first-formed intermediate of Si-Si bond scission in Si(SiH₃)F₂-SiH₃ (cluster model of silicon) by OH⁻ in aqueous solution, 6 further explicit waters, etchant at 1 mol/L, associative path; at this point: adduct by ωB97M-V/SMD//B3LYP-D4 => WBI(Si–Si_leaving) 0.91, partial charge on the central Si from IAO population analysis 1.17 e, IAO charge on the leaving Si 0.31 e, Si-O WBO (newly formed bond) 0.70
intermediate in the aqueous cleavage of the Si-Si bond of Si(SiH3)2F-SiH3 (a cluster model of silicon) by acid hydrolysis with H3O⁺, 3 further explicit waters, etchant at 1 mol/L, associative path; at this point: adduct by ωB97M-V/SMD//B3LYP-D4 (remark: a structure keeps a stray imaginary mode) => WBI(Si–Si_leaving) 0.97, partial charge on the central Si from IAO population analysis 0.46 e, IAO charge on the leaving Si 0.42 e, Si-O WBO (newly formed bond) 0.34
first transition state of silicon wet etching by F⁻, modelled as aqueous cleavage of the Si-Si bond of the cluster SiH₂(SiH₃)-SiH₃, 6 further explicit waters, etchant at 1 mol/L, associative path; at this point: Si-F forms by ωB97M-V/SMD//B3LYP-D4 => WBI(Si–Si_leaving) 0.89, partial charge on the central Si from IAO population analysis 0.38 e, IAO charge on the leaving Si 0.26 e, Wiberg bond order (WBO) of the forming silicon–fluorine bond 0.17
intermediate in the aqueous oxidation of the Si-Si bond of SiH(OH)-Si on an edge of a ten-atom cage cut from silicon and capped with H, as on a (100) face (a cluster model of silicon) by peracetic acid with HF, 3 further explicit waters, etchant at 1 mol/L, its parts already together, multistep oxidation; at this point: adduct by ωB97M-V/SMD//B3LYP-D4 => WBI(Si–Si_leaving) 0.88, partial charge on the central Si from IAO population analysis 0.79 e, IAO charge on the leaving Si -0.01 e
first transition state in the aqueous oxidation of the Si-Si bond of SiF3-SiH2CH3 (a cluster model of carbon-doped silicon) by H2O2, 3 further explicit waters, etchant at 1 mol/L, multistep oxidation; at this point: Si-O forms and H transfer by ωB97M-V/SMD//B3LYP-D4 => WBI(Si–Si_leaving) 0.88, partial charge on the central Si from IAO population analysis 1.62 e, IAO charge on the leaving Si 0.54 e, Wiberg bond order (WBO) of the forming silicon–oxygen bond 0.42
first transition state in the aqueous cleavage of the Si-Si bond of Si(OH)F-Si on an edge of a ten-atom cage cut from silicon and capped with H, as on a (100) face (a cluster model of silicon) by water (helped by H3PO4), 3 further explicit waters, etchant at 1 mol/L, associative path; at this point: Si-O forms and H transfer by ωB97M-V/SMD//B3LYP-D4 => WBI(Si–Si_leaving) 0.91, partial charge on the central Si from IAO population analysis 1.14 e, IAO charge on the leaving Si -0.02 e, Wiberg bond order (WBO) of the forming silicon–oxygen bond 0.38
the second transition state in the aqueous cleavage of the Si-Si bond of SiH(SiH3)2-SiH3 (a cluster model of silicon) by OH⁻, 4 further explicit waters, etchant at 1 mol/L, associative path; at this point: Si-Si breaks by ωB97M-V/SMD//B3LYP-D4 => WBI(Si–Si_leaving) 0.32, partial charge on the central Si from IAO population analysis 0.55 e, IAO charge on the leaving Si -0.14 e
intermediate in the aqueous oxidation of the Si-Si bond of Si(SiH3)3-SiH3 (a cluster model of silicon) by H2O2 with NH3, 3 further explicit waters, etchant at 1 mol/L, its parts already together, multistep oxidation; at this point: with the bond whole by ωB97M-V/SMD//B3LYP-D4 => WBI(Si–Si_leaving) 0.94, partial charge on the central Si from IAO population analysis -0.20 e, IAO charge on the leaving Si 0.54 e
SiF₃-SiH₂OH (Si cluster model), second transition state of Si-Si bond cleavage by OH⁻ in aqueous solution, 3 further explicit waters, etchant at 1 mol/L, associative path; at this point: Si-O forms, Si-Si breaks and H transfer by ωB97M-V/SMD//B3LYP-D4 => WBI(Si–Si_leaving) 0.26, partial charge on the central Si from IAO population analysis 1.91 e, IAO charge on the leaving Si 0.20 e, Wiberg bond order (WBO) of the forming silicon–oxygen bond 0.58
intermediate in the aqueous oxidation of the Si-Si bond of Si(OH)2-Si on an edge of a ten-atom cage cut from silicon and capped with H, as on a (100) face (a cluster model of silicon) by H2O2 with NH3, 3 further explicit waters, etchant at 1 mol/L, its parts already together, multistep oxidation; at this point: adduct by ωB97M-V/SMD//B3LYP-D4 => WBI(Si–Si_leaving) 0.84, partial charge on the central Si from IAO population analysis 1.15 e, IAO charge on the leaving Si -0.04 e
second intermediate in the aqueous oxidation of the Si-Si bond of SiH(OH)2-SiH3 (a cluster model of silicon) by peracetic acid with HF, 3 further explicit waters, etchant at 1 mol/L, its parts already together, multistep oxidation; at this point: adduct by ωB97M-V/SMD//B3LYP-D4 => WBI(Si–Si_leaving) 0.90, partial charge on the central Si from IAO population analysis 1.21 e, IAO charge on the leaving Si 0.32 e
first intermediate in the aqueous cleavage of the Si-Si bond of SiF₃-SiH(SiH₃)₂ (a cluster model of silicon) by F⁻, 3 further explicit waters, etchant at 1 mol/L, associative path; at this point: adduct by ωB97M-V/SMD//B3LYP-D4 => WBI(Si–Si_leaving) 0.87, partial charge on the central Si from IAO population analysis 1.71 e, IAO charge on the leaving Si -0.10 e
third transition state in the aqueous oxidation of the Si-Si bond of Si(SiH3)F2-SiH3 (a cluster model of silicon) by HO2⁻, 1 further explicit water, etchant at 1 mol/L, multistep oxidation; at this point: Si-O forms and Si-O breaks by ωB97M-V/SMD//B3LYP-D4 => WBI(Si–Si_leaving) 0.88, partial charge on the central Si from IAO population analysis 1.12 e, IAO charge on the leaving Si 0.47 e, Wiberg bond order (WBO) of the forming silicon–oxygen bond 0.10
first transition state in the aqueous cleavage of the Si-Si bond of SiH(OH)-Si on an edge of a ten-atom cage cut from silicon and capped with H, as on a (100) face (a cluster model of silicon) by HF2⁻ with NH4⁺, 3 further explicit waters, etchant at 1 mol/L, its parts already together, associative path; at this point: Si-F forms and 2 H transfers by ωB97M-V/SMD//B3LYP-D4 => WBI(Si–Si_leaving) 0.94, partial charge on the central Si from IAO population analysis 0.74 e, IAO charge on the leaving Si 0.00 e, Wiberg bond order (WBO) of the forming silicon–fluorine bond 0.16
the intermediate in the aqueous cleavage of the Si-Si bond of Si(SiH3)(OH)2-SiH3 (a cluster model of silicon) by HF2⁻, no further explicit waters, etchant at 1 mol/L, associative path; at this point: adduct by ωB97M-V/SMD//B3LYP-D4 => WBI(Si–Si_leaving) 0.90, partial charge on the central Si from IAO population analysis 1.16 e, IAO charge on the leaving Si 0.29 e, Si-F WBO (newly formed bond) 0.41
first transition state in the aqueous oxidation of the Si-Si bond of SiH(SiH3)F-SiH3 (a cluster model of silicon) by H2O2 with HF, 3 further explicit waters, etchant at 1 mol/L, its parts already together, multistep oxidation; at this point: Si-O forms and H transfer by ωB97M-V/SMD//B3LYP-D4 => WBI(Si–Si_leaving) 0.97, partial charge on the central Si from IAO population analysis 0.72 e, IAO charge on the leaving Si 0.37 e, Wiberg bond order (WBO) of the forming silicon–oxygen bond 0.15
second transition state in the aqueous oxidation of the Si-Si bond of SiH3-SiH3 (a cluster model of silicon) by HO2⁻, no further explicit waters, etchant at 1 mol/L, multistep oxidation; at this point: Si-O forms and Si-O breaks by ωB97M-V/SMD//B3LYP-D4 => WBI(Si–Si_leaving) 1, partial charge on the central Si from IAO population analysis 0.41 e, IAO charge on the leaving Si 0.42 e, Wiberg bond order (WBO) of the forming silicon–oxygen bond 0.10
first transition state in the aqueous oxidation of the Si-Si bond of SiH2-SiH2 in the ring SiH2(SiH2)5 (a cluster model of amorphous silicon) by H2O2, 3 further explicit waters, etchant at 1 mol/L, multistep oxidation; at this point: Si-O forms and 2 H transfers by ωB97M-V/SMD//B3LYP-D4 => WBI(Si–Si_leaving) 0.94, partial charge on the central Si from IAO population analysis 0.44 e, IAO charge on the leaving Si 0.16 e, Wiberg bond order (WBO) of the forming silicon–oxygen bond 0.29
first transition state in the aqueous cleavage of the Si-Si bond of SiF2-Si on an edge of a ten-atom cage cut from silicon and capped with H, as on a (100) face (a cluster model of silicon) by water (helped by H3PO4), 3 further explicit waters, etchant at 1 mol/L, associative path; at this point: Si-O forms and 2 H transfers by ωB97M-V/SMD//B3LYP-D4 => WBI(Si–Si_leaving) 0.91, partial charge on the central Si from IAO population analysis 1.19 e, IAO charge on the leaving Si -0.03 e, Wiberg bond order (WBO) of the forming silicon–oxygen bond 0.42
the first transition state in the aqueous oxidation of the Si-Si bond of SiH(SiH3)(OH)-SiH3 (a cluster model of silicon) by H2O2 with HCl, 3 further explicit waters, etchant at 1 mol/L, its parts already together, multistep oxidation; at this point: Si-O forms and 2 H transfers by ωB97M-V/SMD//B3LYP-D4 => WBI(Si–Si_leaving) 0.97, partial charge on the central Si from IAO population analysis 0.60 e, IAO charge on the leaving Si 0.40 e, Wiberg bond order (WBO) of the forming silicon–oxygen bond 0.42
second transition state in the aqueous cleavage of the Si-Si bond of SiF3-SiH3 (a cluster model of silicon) by water (helped by H3PO4), 3 further explicit waters, etchant at 1 mol/L, associative path; at this point: Si-Si breaks and 2 H transfers by ωB97M-V/SMD//B3LYP-D4 => WBI(Si–Si_leaving) 0.21, partial charge on the central Si from IAO population analysis 2.03 e, IAO charge on the leaving Si -0.18 e
first transition state in the aqueous oxidation of the Si-Si bond of SiH(SiH3)F-SiH3 (a cluster model of silicon) by H2O2 with HCl, 3 further explicit waters, etchant at 1 mol/L, its parts already together, multistep oxidation; at this point: Si-O forms and H transfer by ωB97M-V/SMD//B3LYP-D4 => WBI(Si–Si_leaving) 0.96, partial charge on the central Si from IAO population analysis 0.74 e, IAO charge on the leaving Si 0.34 e, Wiberg bond order (WBO) of the forming silicon–oxygen bond 0.32
SiF₃-SiH₂F (Si cluster model), second transition state of Si-Si bond cleavage by HF₂⁻ in aqueous solution, 3 further explicit waters, etchant at 1 mol/L, associative path; at this point: Si-F forms, Si-O breaks and 3 H transfers by ωB97M-V/SMD//B3LYP-D4 => WBI(Si–Si_leaving) 0.89, partial charge on the central Si from IAO population analysis 1.63 e, IAO charge on the leaving Si 0.84 e
the second intermediate in the aqueous oxidation of the Si-Si bond of SiF3-SiH2OH (a cluster model of silicon) by H2O2, 3 further explicit waters, etchant at 1 mol/L, multistep oxidation; at this point: adduct by ωB97M-V/SMD//B3LYP-D4 => WBI(Si–Si_leaving) 0.86, partial charge on the central Si from IAO population analysis 1.62 e, IAO charge on the leaving Si 0.73 e, Si-O WBO (newly formed bond) 0.46
the first intermediate in the aqueous cleavage of the Si-Si bond of SiH2-Si on an edge of a ten-atom cage cut from silicon and capped with H, as on a (100) face (a cluster model of silicon) by HF, 3 further explicit waters, etchant at 1 mol/L, associative path; at this point: adduct by ωB97M-V/SMD//B3LYP-D4 => WBI(Si–Si_leaving) 0.79, partial charge on the central Si from IAO population analysis 0.57 e, IAO charge on the leaving Si -0.09 e, Si-F WBO (newly formed bond) 0.29
intermediate in the aqueous cleavage of the Si-Si bond of SiHF2-SiH3 (a cluster model of silicon) by OH⁻ with N(CH3)4⁺, 3 further explicit waters, etchant at 1 mol/L, its parts already together, associative path; at this point: adduct by ωB97M-V/SMD//B3LYP-D4 => WBI(Si–Si_leaving) 0.90, partial charge on the central Si from IAO population analysis 1.32 e, IAO charge on the leaving Si 0.26 e, Si-O WBO (newly formed bond) 0.67
second transition state in the aqueous cleavage of the Si-Si bond of SiH2(NH2)-SiH3 (a cluster model of silicon-rich nitride) by HF2⁻, 3 further explicit waters, etchant at 1 mol/L, associative path; at this point: Si-F forms by ωB97M-V/SMD//B3LYP-D4 => WBI(Si–Si_leaving) 0.89, partial charge on the central Si from IAO population analysis 0.94 e, IAO charge on the leaving Si 0.29 e, Wiberg bond order (WBO) of the forming silicon–fluorine bond 0.18